Simulation summary

[r2SCAN] Ca3ZnN2O (P4/mmm): hole eff. mass (directional harmonic avg.) = 0.711 m0
[HSE06] LuAlWO6 (P312): computed direct gap Eg,dir = 4.603 eV
[r2SCAN] Rb2ZrCl2I4 (C2/m), +0.5% biaxial strain in the (001) plane: lowest zone-center optical phonon frequency (negative if imaginary) = 10.03 cm^-1
[HISS] FrAu2CuSe2 (C2/m): computed band-gap energy = 2.32 eV
[SevenNet-l3i5 (machine-learned potential)] BaAg2TiF8 (P2/m), at 2 GPa: average volume per atom = 15.9 Å³/atom
[HSE06] La3Hg2 (I4/mmm): bulk modulus B = 37 GPa
[PET-OMat-S (machine-learned potential)] Fe6AlGaSi4 (I4/mmm): average volume per atom = 10.9 Å³/atom
[r2SCAN] ScAsO4 (Cmmm) (remark: without LO-TO splitting): maximum zone-center phonon frequency (no LO-TO splitting) = 809 cm^-1
[HSE06+D3(BJ)] Sn2PtS3Se3 (P3m1): average volume per atom = 21.5 Å³/atom
[HSE06] L12 PtPd3 (remark: without LO-TO splitting): maximum zone-center phonon frequency (no LO-TO splitting) = 219 cm^-1
[rSCAN] PbSn4Te5 (R-3m): computed band-gap energy = 0.30 eV
[r2SCAN] SrGeTeO6 (P312): enthalpy of formation = -1.97 eV per atom
[r2SCAN] Mg2RuPtCu4 (I4/mmm): enthalpy of formation = -0.13 eV per atom
[r2SCAN] Ti3TaN (Pm-3m): average volume per atom = 14.4 Å³/atom
[LDA] Ca2WSeO8 (I-4): electron effective mass = 1.24 m0
[HSE06] ScRuNiIn (F-43m): lowest zone-center optical phonon frequency (negative if imaginary) = 175.0 cm^-1
[vdW-DF2] BaSrGe (F-43m): bulk modulus B = 22 GPa
[PBEsol on HSE06 bands with spin–orbit coupling] Al2PAs (P-4m2), at 4 GPa (remark: doubtful): hole mobility along the c axis at 300 K = 163.9 cm2/V·s
[r²SCAN+rVV10] CdHg5S2Se4 (P1) (remark: doubtful: it includes the strain energy of another functional's geometry): enthalpy of formation = -0.30 eV per atom
[LDA] K2TiF4Cl2 (C2/m): enthalpy of formation = -2.99 eV per atom
[r2SCAN] AuMgBi (F-43m), at 3 GPa: lowest zone-center optical phonon frequency (negative if imaginary) = 114.3 cm^-1
[r²SCAN+D3(BJ)] PtNbSe4 (P2/m) (remark: without LO-TO splitting): maximum zone-center phonon frequency (no LO-TO splitting) = 244 cm^-1
[PBEsol] NaTlI2 (R3m): lowest zone-center optical phonon frequency (negative if imaginary) = 46.21 cm^-1, mean clamped-ion dielectric constant = 4.683, orientationally averaged refractive index in the long-wavelength limit = 2.164, optical anisotropy Δn (ne − no) = 0.109
[PBEsol] CsSbCl6 (R-3), -1.2% biaxial strain in the (0001) plane (remark: without LO-TO splitting): maximum zone-center phonon frequency (no LO-TO splitting) = 320 cm^-1